First-principles data

When a Cl atom (in Cl4Ta; bonded to Ta; one of 4 alike) of the adsorbed product of the step N-H* + TaCl5 → N-TaCl4* + HCl on NH2/NH-terminated β-Si3N4(0001) with 6.0 NH2 nm⁻² and 6.0 NH nm⁻² (adsorption density 0.67 nm⁻²) is calculated with r2SCAN ΔSCF on r2SCAN+rVV10 geometries (remark: not checked against measurements; the product may have lower forms), the Cl 2p3/2 CLS relative to gas-phase TaCl5 (Cl bonded to Ta, averaged over 5 atoms) is -3.56 eV, the Cl 2p3/2 initial-state CLS relative to the Cl bonded to Ta in the free TaCl5 molecule, mean of 5 such atoms is -2.75 eV and the final-state part of the Cl 2p3/2 XPS binding-energy shift relative to Cl bonded to Ta in isolated TaCl5, mean over 5 such atoms is -0.81 eV.
We ran r2SCAN ΔSCF on r2SCAN+rVV10 geometries on a Cl atom (in Cl2Sn; bonded to Sn, and to Ti of the surface; one of 2 alike) of reacted SnCl4 (split into Cl2Sn (on Si and Ti) and 2 × Cl (on Ti)) on clean (001) face of TiSi2 in the C54 structure (adsorption density 0.64 nm⁻²) (remark: not checked against measurements; the thin slab distorts; the surface is metastable, as it has a lower form; other products may be lower) and found that its Cl 2p3/2 BE shift (after adding the work function of the surface without adsorbates, reference: Cl attached to Sn in SnCl4 vapor) is -4.08 eV, its Cl 2p3/2 BE shift, initial-state part (adsorbate-free surface WF added, reference: Cl bonded to Sn in gas-phase SnCl4) is -1.47 eV and its electronic relaxation part of the work-function-corrected chlorine 2p3/2 XPS shift vs. Cl attached to Sn in SnCl4 vapour (Φ of the adsorbate-free surface added) is -2.61 eV.
We ran r2SCAN ΔSCF on r2SCAN+rVV10 geometries on a Cl atom (bonded to Al) of intact adsorbed AlCl3 on (-111)-oriented monoclinic ZrO2 after surface hydroxylation (4.5 × 10¹⁴ OH/cm² in bridging sites) (adsorption density 0.75 nm⁻²) (remark: not checked against measurements; a bond of the surface opens) and found that its Cl 2p3/2 binding energy shift relative to Cl bonded to Al in gas-phase AlCl3 is -3.77 eV, its Cl 2p3/2 BE shift, initial-state part (reference: Cl bonded to Al in gas-phase AlCl3) is -2.63 eV and its final-state contribution to the Cl 2p3/2 core-level shift relative to Cl bonded to Al in gas-phase AlCl3 is -1.14 eV.
We ran r2SCAN ΔSCF on r2SCAN+rVV10 geometries on a Cl atom (in AlCl2; bonded to Al; one of 2 alike) of reacted AlMeCl2 (split into AlCl2 (on Co) and CH3 (on Si)) on CoSi2(111) (bare, Si-Co-Si termination) (adsorption density 0.91 nm⁻²) (remark: not checked against measurements; other products may be lower) and found that its core-level Cl 2p3/2 binding-energy shift (relative to Cl bonded to Al in gaseous AlMeCl2, after adding the adsorbate-free surface's work function) is -2.37 eV, its initial-state part of the Cl 2p3/2 shift (relative to Cl bonded to Al in gaseous AlMeCl2, after adding the adsorbate-free surface's work function) is -0.19 eV and its final-state (screening) part of the Cl 2p3/2 shift (relative to Cl bonded to Al in gaseous AlMeCl2, after adding the adsorbate-free surface's work function) is -2.18 eV.
We ran PBEsol ΔSCF on r2SCAN+rVV10 geometries on a Cl atom (in Cl4Nb; bonded to Nb) of reacted NbCl5 (split into Cl4Nb (on Rh) and Cl (on Rh)) on pristine rhodium (111) substrate (adsorption density 1.01 nm⁻²) (remark: not checked against measurements; other products may be lower) and found that its ΔEB(Cl 2p3/2) + Φ(adsorbate-free surface), relative to the average over 5 Cl bonded to Nb in gaseous NbCl5 is -2.49 eV.
When a Cl atom (bonded to 2 Ga of the surface) of the adsorbed product of the step TiCl4 → TiCl3* + Cl* on bare (010) face of beta-Ga2O3 (adsorption density 0.73 nm⁻²) is calculated with PBEsol ΔSCF on r2SCAN+rVV10 geometries (remark: not checked against measurements; the surface is metastable, as it has a lower form; the product may have lower forms), the Cl 2p3/2 binding energy shift relative to Cl bonded to Ti in gas-phase TiCl4 is -0.69 eV.
When a Cl atom (in ClH2Si; bonded to Si; accepting an H bond from O) of reacted SiH2Cl2 (split into ClH2Si (on O) and Cl (on Ta)) on amorphous Ta2O5 with 4.7 OH per nm² (coverage 0.79 per nm²) is calculated with PBEsol ΔSCF on r2SCAN+rVV10 geometries (remark: not checked against measurements; one small patch, and a learned potential made the glass; the surface is metastable, as it has a lower form; other products may be lower), the Cl 2p3/2 binding energy shift relative to Cl bonded to Si in gas-phase SiH2Cl2 is -1.75 eV.
We ran PBEsol ΔSCF on r2SCAN+rVV10 geometries on a Cl atom (in ClOV; bonded to V) of the adsorbed product of the step O-VOCl2* + H → O-VOCl* + HCl (earlier: VOCl3 binds at O-H and loses Cl as HCl) on α-cristobalite SiO2(101) with 4.9 single silanols per nm² (coverage 0.61 per nm²) (remark: not checked against measurements; the product may have lower forms) and found that its Cl 2p3/2 binding energy shift relative to Cl bonded to V in gas-phase VOCl3 is -1.75 eV.
We ran r2SCAN ΔSCF on r2SCAN+rVV10 geometries on a Cl atom (no bond to the surface; accepting 3 H bonds from O) of reacted SiH2Cl2 (split into ClH2Si (on O) and Cl (with no bond to the surface)) on OH-terminated AlN(0001) with H2O replacing OH on one in four of the top Al atoms (adsorption density 1.00 nm⁻²) (remark: not checked against measurements; the slab has an unscreened polarization field; the surface is metastable, as it has a lower form; other products may be lower) and found that its Cl 2p3/2 binding energy shift relative to Cl bonded to Si in gas-phase SiH2Cl2 is -4.12 eV, its Cl 2p3/2 BE shift, initial-state part (reference: Cl bonded to Si in gas-phase SiH2Cl2) is -2.67 eV and its final-state contribution to the Cl 2p3/2 core-level shift relative to Cl bonded to Si in gas-phase SiH2Cl2 is -1.45 eV.
We ran r2SCAN ΔSCF on r2SCAN+rVV10 geometries on a Cl atom (bonded to Ge of the surface; accepting an H bond from O) of reacted Cl2 (split into Cl (on Ge) and Cl (with no bond to the surface)) on Ge(100)-(2×1), with one OH and one H on each dimer, and every OH on the same side of the row (coverage 0.78 per nm²) (remark: not checked against measurements; other products may be lower) and found that its Cl 2p3/2 binding energy shift relative to Cl bonded to Cl in gas-phase Cl2 is -4.53 eV, its initial-state contribution to the Cl 2p3/2 core-level shift relative to Cl bonded to Cl in gas-phase Cl2 is -1.71 eV and its core-hole relaxation part of ΔEB(Cl 2p3/2) w.r.t. Cl bound to a neighbouring Cl in gas-phase Cl2 is -2.82 eV.
When a Cl atom (in ClH2Si; bonded to Si) of the adsorbed product of the step O-H* + SiH2Cl2 → O-SiH2Cl* + HCl on hydroxylated anatase TiO2(001), with 4.7 terminal OH per nm² (coverage 0.78 per nm²) is calculated with PBEsol ΔSCF on r2SCAN+rVV10 geometries (remark: not checked against measurements; the real surface's full reconstruction is left out; the product may have lower forms), the Cl 2p3/2 binding energy shift relative to Cl bonded to Si in gas-phase SiH2Cl2 is -1.39 eV.
When a Cl atom (in Cl3Si; bonded to Si; one of 3 alike) of the adsorbed product of the step SiCl3* → SiCl2* + Cl* (earlier: Si2Cl6 dissociates at its bond to SiCl3; SiCl3 = trichlorosilyl) on Si(100)-p(2×2) (clean, buckled dimers) (adsorption density 0.85 nm⁻²) is calculated with r2SCAN ΔSCF on r2SCAN+rVV10 geometries (remark: not checked against measurements; the product may have lower forms), the Cl 2p3/2 binding energy shift relative to Cl bonded to Si in gas-phase Si2Cl6 is -1.76 eV, the Cl 2p3/2 BE shift, initial-state part (reference: Cl bonded to Si in gas-phase Si2Cl6) is -0.06 eV and the final-state contribution to the Cl 2p3/2 core-level shift relative to Cl bonded to Si in gas-phase Si2Cl6 is -1.70 eV.
When a Cl atom (in Cl4Mo; bonded to Mo, and to Cu of the surface; one of 2 alike) of the adsorbed product of the step MoCl5 → MoCl4* + Cl* on pristine copper (110) substrate (adsorption density 0.93 nm⁻²) is calculated with RPBE ΔSCF on r2SCAN+rVV10 geometries (remark: not checked against measurements; the product may have lower forms), the Cl 2p3/2 BE shift (after adding the work function of the surface without adsorbates, reference: Cl attached to H in HCl vapor) is -4.56 eV.
We ran HSE06 ΔSCF on r2SCAN+rVV10 geometries on a Cl atom (bonded to Mo; accepting 2 H bonds from O) of intact adsorbed MoO2Cl2 on hydroxylated m-HfO2(-111) termination (per nm²: 2.3 terminal OH, 2.3 μ-OH, 2.3 H2O) (adsorption density 0.76 nm⁻²) (remark: not checked against measurements; a bond of the surface opens) and found that its Cl 2p3/2 binding energy shift relative to Cl bonded to Mo in gas-phase MoO2Cl2 is -3.51 eV.
When a Cl atom (in Cl3OW; bonded to W, and to Ir of the surface; one of 3 alike) of reacted WOCl4 (split into Cl3OW (on Ir and O) and Cl (on Ir)) on O-covered Ir(111) (0.25 ML, fcc sites, 2×2) (adsorption density 0.98 nm⁻²) is calculated with RPBE ΔSCF on r2SCAN+rVV10 geometries (remark: not checked against measurements; other products may be lower), the Cl 2p3/2 BE shift (after adding the work function of the surface without adsorbates, reference: Cl attached to W in WOCl4 vapor) is -1.67 eV.
When a Cl atom (bonded to Ta, and to Ga of the surface) of intact adsorbed TaCl5 on bare a-InGaZnO4 (adsorption density 0.86 nm⁻²) is calculated with r2SCAN ΔSCF on r2SCAN+rVV10 geometries (remark: not checked against measurements; one small patch, and a learned potential made the glass; partly dissociated, with a bond stretched by over 18%; a bond of the surface opens), the Cl 2p3/2 CLS relative to gas-phase TaCl5 (Cl bonded to Ta, averaged over 5 atoms) is -0.52 eV, the Cl 2p3/2 initial-state CLS relative to the Cl bonded to Ta in the free TaCl5 molecule, mean of 5 such atoms is 0.36 eV and the final-state part of the Cl 2p3/2 XPS binding-energy shift relative to Cl bonded to Ta in isolated TaCl5, mean over 5 such atoms is -0.88 eV.